Calculated properties

1. α-cristobalite SiO2(101) with 4.9 single silanols per nm², reaction O-H* + Si2H6 → O-SiH3* + SiH4 (first ligand exchange), 1.63 nm² cell: transition-state theory on rev-vdW-DF2//r²SCAN+rVV10 (remark: r2SCAN+rVV10 missed its lab check on barriers; a lower path may exist) log10 of the rate constant of crossing the barrier in s⁻¹ (from the adsorbed state, 300 °C) -2.8, log10 of the rate constant of crossing the barrier in s⁻¹ (from the adsorbed state, 400 °C) -0.7